{"formula": "Ca3PdGa3Ge2", "sg": "P-62m", "case": "(10-10) surface, 17.9 Å film", "xc": "r2SCAN+SOC", "E_surf [J/m2]": 1.0}
{"formula": "Nb3Mo2Ru", "sg": "Cmmm", "case": "(010) surface, 6.7 Å film", "xc": "HISS", "computed bandgap [eV]": 0.0}